monoclinic Sc2HfZrN2O4 (C2)
functional: r²SCAN
mean distance from the Sc site to its 5 nearest neighbours: 2.164 Å